Simulation summary

orthorhombic YScGaN3 (#44); r²SCAN+rVV10; computed Eg 1.37 eV
orthorhombic Si4Ge3Sn (#25); B3LYP; computed Eg 1.62 eV